Calculated properties

unmodified molybdenum (110), ordered monolayer of the carboxylic acid C19H38O2 (R-COOH → RCOO* + ½ H2, R = octadecyl), 4.77 molecules per square nanometre, with 1 in the computational cell by optB88-vdW on rev-vdW-DF2 geometries (remark: this kind of calculation missed its lab check; such changes were mostly too negative; noisy by about 0.05 eV; a carboxylate has bent over, and binds through its carbon too) -> work function shift relative to the uncoated surface -0.83 eV